{"compound": "NbRuIr₂", "space_group": "P4/mmm, tetragonal", "method": "DFT (PBEsol)", "remark": "doubtful: differences from other cells or methods may come from unequal k-meshes, smearings or other settings", "elastic stiffness constant C44 [GPa]": 253.7}
{"compound": "CoAg₂", "space_group": "I4/mmm, tetragonal", "method": "MACE-MPA-0 (machine-learned potential)", "elastic stiffness constant C44 [GPa]": 52.81, "ν (Hill average)": 0.338, "longitudinal sound speed in the polycrystalline material [km s⁻¹]": 4.064, "v_t (polycrystal) [km s⁻¹]": 2.010, "Θ_D (elastic) [K]": 267.9}
{"compound": "Fe3Ni4", "space_group": "R3", "method": "EAM (force field)", "elastic stiffness constant C44 [GPa]": 51.22, "ν (Hill average)": 0.324, "longitudinal sound speed in the polycrystalline material [km s⁻¹]": 5.112, "v_t (polycrystal) [km s⁻¹]": 2.609, "Θ_D (elastic) [K]": 388.7}
{"compound": "WFe2Ni", "space_group": "P4/mmm", "method": "MACE-MPA-0 (machine-learned potential)", "elastic stiffness constant C44 [GPa]": 159.3, "ν (Hill average)": 0.298, "longitudinal sound speed in the polycrystalline material [km s⁻¹]": 5.893, "v_t (polycrystal) [km s⁻¹]": 3.162, "Θ_D (elastic) [K]": 461.7}